At the rVV10 level, As3Se2SCl3 (space group R3) shows a hole mass (harmonic mean over directions) of 0.827 m_e, a shear modulus (Hill average) of 17.44 GPa, a Young's modulus (Hill average) of 44.45 GPa, a highest zone-centre vibration of the computed cell of 290.1 cm⁻¹, an energy of mixing from AsSeCl and AsSCl in the P3m1 structure of 0.464 meV/atom and a Poisson's ratio (Hill average) of 0.274.
According to DFT (r2SCAN), MgZnTe2 (space group Pm) has a hole mass (harmonic mean over directions) of 0.399 m_e.
At the mBEEF level, Ba₄Ca₂SnGeTe₈ (space group #12) (remark: doubtful) shows a hole mass (harmonic mean over directions) of 0.825 m_e.
At the hybrid DFT (HSE06) level, CuCd₂GaS₄ (space group #121) shows a hole mass (harmonic mean over directions) of 0.776 m_e.
At the DFT (r2SCAN) level, Tl₂TeCl₄IBr (space group #79) shows a hole mass (harmonic mean over directions) of 1.465 m_e and an energy of mixing from Tl2TeCl4I2 and Tl2TeCl4Br2 in the I4/m structure of 3.735 meV/atom.
At the DFT (PBEsol) level, Cs₂GeBrCl₄I (space group #107) shows a hole mass (harmonic mean over directions) of 0.996 m_e, a shear modulus (Hill average) of 6.33 GPa, a Young's modulus (Hill average) of 16.06 GPa, an elastic constant C11 of 23.20 GPa, an elastic constant C12 of 6.81 GPa and an elastic constant C13 of 8.86 GPa.
According to GLLB-SC, Tl₄ZnHgSn₂S₈ (space group #3) has a hole mass (harmonic mean over directions) of 0.960 m_e.
According to r2SCAN+D3(BJ)-ATM, LaAuO (space group #129) has a hole mass (harmonic mean over directions) of 0.538 m_e.
According to r2SCAN+D3(BJ), a nanosheet of FeC₆Sn₂N₆ (space group #147) (number of layers: 1) (remark: doubtful) has a hole mass (harmonic mean over directions) of 2.848 m_e.
At the DFT (r2SCAN) level, HfTiSiGeO₈ (space group #44) shows a hole mass (harmonic mean over directions) of 1.658 m_e.
According to r2SCAN+rVV10, beta-V₂O₅ has a hole mass (harmonic mean over directions) of 2.768 m_e.
According to hybrid DFT (HSE06), Mg4CdHgSe6 (space group P1) (remark: doubtful) has a hole mass (harmonic mean over directions) of 0.453 m_e.
At the PBEsol+D3 level, K₂Au₄AsPSe₈ (space group #16) shows a hole mass (harmonic mean over directions) of 0.554 m_e.
According to r2SCAN+SOC, ScIn₂Ga₂N₅ (space group #8) (remark: doubtful) has a hole mass (harmonic mean over directions) of 0.543 m_e.
According to DFT (PBEsol), Hg₂Mg₂BeSe₃Te₂ (space group #8) (remark: doubtful: two programs disagree under PBEsol) has a hole mass (harmonic mean over directions) of 0.201 m_e.
According to DFT (r2SCAN), SrH2PbO2Br2 (space group Cm) has a hole mass (harmonic mean over directions) of 1.884 m_e.